Computed values

* Sc3GeN2 (space group P63/mmc, no. 194), As substitutional on N (As_N), 1 out of 12: r2SCAN N(E) within ~0.4 eV of E_F 0.203 states/eV per atom
* HfTi3VN5 (space group Cm, no. 8), neutral Ti vacancy (Vac_Ti) (site 3 of 3), 30-atom simulation cell: HSE06 (remark: doubtful: the cells may be in different spin or electronic states, so their differences needn't come from the stated change) N(E) within ~0.4 eV of E_F 0.134 states/eV per atom, total magnetic moment per cell 3.119 Bohr magnetons
* SnGe5Te6 (space group Pm, no. 6), C substitutional on Ge (C_Ge) (site 3 of 3), 1 out of 10: BLYP computed width of the largest electronic gap close to E_F 0.333 eV, computed E_LUMO − E_HOMO 0.333 eV
* ordered W0.375Mo0.625 (space group Im-3m, no. 229): r2SCAN N(E) within ~0.4 eV of E_F 0.531 states/eV per atom
* Ta2Pd4Au3 (space group C2/m): PBEsol average volume per atom 15.7 Å3/atom
* c-Zr3N4, Rh substitutional on Zr (Rh_Zr), 1 out of 12: r2SCAN lattice constant a 6.783 angstrom, mean dopant–neighbour distance over the 8 closest atoms 2.335 angstrom, volume change per atom 0.259 %
* Zr3Ir2RhAl3 (space group P31m, no. 157), neutral Al on the Ir site (Al_Ir), 27-atom simulation cell: r2SCAN average outward movement of the atoms coordinating the defect site 0.050 angstrom, largest atomic shift in the host crystal 0.109 angstrom
* Ag8Sn (space group I4/mmm, no. 139): r2SCAN N(E) within ~0.4 eV of E_F 0.261 states/eV per atom
* NaCl-type SnSe, neutral Sn vacancy (V_Sn), Sn-rich limit, 32-atom supercell: MACE-MPA-0 (machine-learned potential) formation energy E_f 0.70 eV
* ordered SrSe0.8Te0.2(0 0 1) (space group I4/m, no. 87), slab thickness = 12.6 Å: HSEsol E_vac − E_CBM 2.16 eV
* BaCuBi(1 1 0) (space group I41md, no. 109), slab thickness = 8.3 Å: LDA ionisation energy 3.34 eV
* Ba2OsInO6 (space group Fm-3m, no. 225): AM05 (remark: not the ground state) computed E_LUMO − E_HOMO 0.136 eV
* GeTe3 (space group P4/mmm, no. 123): SG4 N(E) within ~0.4 eV of E_F 0.411 states/eV per atom
* SnCl2 (space group C2/m, no. 12), neutral Cu interstitial (Cu_i), 27-atom simulation cell: PBE0-1/3 total magnetic moment per cell 1 Bohr magnetons, maximum site-projected spin moment 0.192 Bohr magnetons
* Ti2IrSi2 (space group C2/m, no. 12), Ru substitutional on Ir (Ru_Ir), 1 out of 6: LDA N(E) within ~0.4 eV of E_F 0.659 states/eV per atom
* Pd2AsTe (space group P21/c), (001) surface, 8.6 Å film: HSE06 work function φ 4.88 eV
* Sr2CaGa2Ge2 (space group Immm), (010) surface, 9.2 Å film: HSE06 (remark: doubtful: it includes the strain energy of another functional's geometry) γ_surf 0.87 J/m²
* Y3GaSi3 (space group Imm2, no. 44), neutral Si vacancy (V_Si) (7-fold site), 35-atom supercell, elemental reference states: HSE06 (remark: doubtful: it includes the strain energy of another functional's geometry) formation energy E_f 2.43 eV
* La5InSe4(1 0 0) (space group I4/m, no. 87), slab thickness = 9.7 Å: HSE06 work function φ 2.69 eV
* Cs2N3Br (space group P4/mbm), (100) surface, 12.5 Å film: WC ionisation energy 5.03 eV
* PtSnTe (space group Pca21, no. 29), neutral Sn vacancy (V_Sn), 24-atom simulation cell: LDA N(E) within ~0.4 eV of E_F 0.303 states/eV per atom
* RuNi5Al6(0 1 0) (space group Cmmm, no. 65), slab thickness = 12.3 Å: r2SCAN average nearest-neighbor distance 2.458 angstrom, film thickness (nucleus to nucleus) 10.41 angstrom, minimum interatomic distance 2.407 angstrom
* LiAg3Ru2O6(0 1 0) (space group C2/m, no. 12), slab thickness = 4.4 Å: HSE12 magnetic moment 0.17 μB per atom
* La3Pt4ZnCd3 (space group Cm, no. 8): GAM computed VBM–CBM gap 0.00 eV
* LaPt2Au2 (space group Immm, no. 71): optB88-vdW N(E) within ~0.4 eV of E_F 0.360 states/eV per atom
* Ni3Sn2Sb2 (space group Cm), (010) surface, 6.0 Å film: HSE06 N(E) within ~0.2 eV of E_F 0.398 states/eV per atom
* L12 Fe3Ga (space group Pm-3m), Pb substituting for Ga, 1 in 8: TM N(E) within ~0.4 eV of E_F 0.515 states/eV per atom, spin polarization ratio near the Fermi energy -39.78 %, total magnetic moment per cell 56.35 Bohr magnetons, maximum site-projected spin moment 2.401 Bohr magnetons
* NiTa2F12 (space group P-1): r2SCAN+rVV10 magnetic moment 0.13 μB per atom
* Ni3Cu(1 1 0) (space group P4/mmm, no. 123), slab thickness = 3.5 Å: PBEsol computed VBM–CBM gap 0.00 eV
* Ca2Rh4GaSn3 (space group C222), Pb substituting for Sn (4-fold site), 1 in 9: PBEsol energy of substitution 1.02 eV
* MnRhCoZn (space group F-43m): PET-OMat-S (machine-learned potential) formation energy per atom -0.13 eV atom⁻¹
* Ta2Nb5 (space group C2/m, no. 12), neutral Nb vacancy (V_Nb) (next to 5 Nb and 3 Ta), 28-atom simulation cell: r2SCAN N(E) within ~0.4 eV of E_F 1.222 states/eV per atom